O substituting for F in RbF2 (I4/mmm, tetragonal) (1-in-16 replacement) was studied in HSE03, where its N(E) within ~0.4 eV of EF equals 0.943 states/eV per atom.
Within WC, the (110) surface of Zn2SeTe (I-42d) (18.6 Å film) is found to have an E_vac − E_VBM of 5.40 eV.
A neutral C vacancy defect (next to 2 Hf, 1 Nb and 3 Ta) in HfTa4Nb2C7 (C2/m, monoclinic) (28-atom simulation cell) was studied in r²SCAN+D3(BJ)-ATM, where its N(E) within ~0.4 eV of EF equals 0.318 states/eV per atom.
Within DFT-PBEsol, Al substituting for Fe in CaMnFeSi2 (I-4m2, tetragonal) (1-in-5 replacement) is found to have a N(E) within ~0.4 eV of EF of 0.635 states/eV per atom, an electron spin polarization in an energy window around EF of -18.57 %, a total spin moment per cell of 13.77 μB and a highest spin magnetic moment among all atomic sites of 2.100 μB.
Within DFT (r2SCAN), BaAu2 (I41/amd, tetragonal) is found to have a N(E) within ~0.2 eV of EF of 0.373 states/eV per atom.
Pb substituting for Pt in Pt (Fm-3m) (1 in 27) was studied in DFT (r2SCAN), where its N(E) within ~0.4 eV of EF equals 1.316 states/eV per atom.
Within hybrid DFT (HSE06), N substituting for O (site 7 of 8) in Ca2Ru3O8 (P1, triclinic) (1-in-16 replacement) (remark: doubtful) is found to have a computed widest band gap in the vicinity of the Fermi level of 1.607 eV, a computed energy separation between the highest filled and lowest empty states of 1.607 eV, a total spin moment per cell of 3 μB and a highest spin magnetic moment among all atomic sites of 1.507 μB.
A neutral Cu vacancy defect (4-fold site) in covellite CuS (36-atom simulation cell) was studied in hybrid DFT (HSE06), where its N(E) within ~0.4 eV of EF equals 0.267 states/eV per atom.
Within SCAN0, As substituting for N in P4N3Cl11 (R3) (1 in 6) is found to have a computed widest band gap in the vicinity of the Fermi level of 4.282 eV and a computed energy separation between the highest filled and lowest empty states of 4.282 eV.
The (010) surface of Nb5Mo (Cmmm) (13.7 Å film) was studied in PBEsol+DMFT, where its largest lasting magnetic moment of any d shell in the paramagnetic regime equals 0.151 μB, its highest instantaneous on-site magnetic moment of the d electrons equals 1.775 μB and its mass enhancement m*/m equals 1.113.
Sn substituting for Ga (site 3 of 3) in Y4ZnGa3 (Pmm2) (1 in 12) was studied in DFT-PBEsol, where its N(E) within ~0.4 eV of EF equals 0.958 states/eV per atom.
K2CdCl4 (C2/m, monoclinic) was studied in DFT-PBEsol, where its minimum optical phonon frequency ω_min at the Γ point (imaginary modes negative) equals 63.82 cm^-1.
Hf substituting for La in MgLa2GeO6 (R-3, rhombohedral) (1-in-8 replacement) was studied in DFT (r2SCAN), where its a equals 5.513 angstrom, its cell length c equals 13.38 angstrom, its average nearest-neighbor distance at the 3-coordinate dopant site equals 2.187 angstrom and its change in cell volume per atom equals 0.052 %.
Within EAM (force field), FeCoNi2 (Pm, monoclinic) (remark: doubtful: it relaxed to a cell whose proportions differ from the given one's by over 8%) is found to have a volume of 11.1 Å³ per atom.
Within DFT (r2SCAN), a (110)-oriented surface of PtSbAs (P21/c, monoclinic) (8.8 Å thick) is found to have a N(E) within ~0.2 eV of EF of 0.332 states/eV per atom.
Within DFT (r2SCAN), the (001) surface of ZrVSe4 (P21) (13.1 Å film) is found to have a computed band gap of 0.00 eV.